LiCu3TiTe4 [P-43m] by DFT-HSE06 → effective mass of electrons 2.33 m_e
monoclinic Na<sub>3</sub>ScP<sub>2</sub>O<sub>8</sub> [#12] by DFT-PBEsol (remark: doubtful) → effective mass of electrons 2.78 m_e
cubic Cs<sub>3</sub>SO<sub>4</sub>F [#215] by mBJ → effective mass of electrons 0.99 m_e
RbKAuAs [Amm2] by DFT-r2SCAN → effective mass of electrons 0.34 m_e
monoclinic CaTi<sub>2</sub>S<sub>5</sub> [#5] by DFT-HSE06 → effective mass of electrons 1.19 m_e
orthorhombic CdMgSeTe [#24] by r2SCAN+D3(BJ)-ATM → effective mass of electrons 0.18 m_e
monoclinic K<sub>2</sub>InCoO<sub>4</sub> [#8] by DFT-r2SCAN (remark: doubtful) → effective mass of electrons 6.94 m_e
orthorhombic In<sub>5</sub>P<sub>2</sub>As<sub>3</sub> [#44] by DFT-r2SCAN → effective mass of electrons 0.03 m_e
monoclinic SnPbSSe [#8] by DFT-r2SCAN (remark: doubtful: the gap is so narrow that the bands may be inverted) → effective mass of electrons 0.13 m_e
TlNaAg2Se2 [P-3m1] by LMBJ → effective mass of electrons 0.14 m_e
W3Te2S4 [P1] by rev-vdW-DF2 → effective mass of electrons 0.69 m_e
orthorhombic Cu<sub>2</sub>In<sub>4</sub>SbPTe<sub>4</sub> [#21] by DFT-HSE06 → effective mass of electrons 0.06 m_e